Calculated properties

According to r2SCAN, C at the N position (C_N) (next to 3 Ta and 3 Ti) in Ti2TaW2N5 (space group P3m1, No. 156) (on 1 of 20 sublattice sites) has a substitution energy of 1.90 eV. At the MACE-MPA-0 (machine-learned potential) level, C at the N position (C_N) (site 4 of 5) in In3Ga3N5As (space group Cm, No. 8) (on 1 of 15 sublattice sites) shows a substitution energy of 1.69 eV. According to PET-OMat-S (machine-learned potential), Ag substituting for Au (next to 6 Au and 6 Pd) in Pd2Au7 (space group P-31m) (1 in 21) has a substitution energy of 0.00 eV. According to SevenNet-0 (machine-learned potential), Sn substituting for Al (site 2 of 3) in Sr2AuAg3Al4 (space group C222) (1 in 12) has a substitution energy of -0.14 eV. According to PET-OMat-S (machine-learned potential), Fe at the Cd position (Fe_Cd) in chalcopyrite CdSnAs2 (on 1 of 8 sublattice sites) has a substitution energy of 1.13 eV. At the PET-MAD-S 1.6 (machine-learned potential) level, P at the Te position (P_Te) (next to 5 Pb and 1 Sn) in Pb6SnTe7 (space group R-3, No. 148) (on 1 of 14 sublattice sites) shows a substitution energy of 1.06 eV. According to PET-OMat-S (machine-learned potential), Ca substituting for Sc (site 1 of 2) in Sc2GaAl3N6 (space group P4mm) (1 in 8) has a substitution energy of 3.66 eV. At the HSE06 level, B at the C position (B_C) in Sc2C3N6 (space group R-3c, No. 167) (on 1 of 12 sublattice sites) shows a substitution energy of 1.04 eV.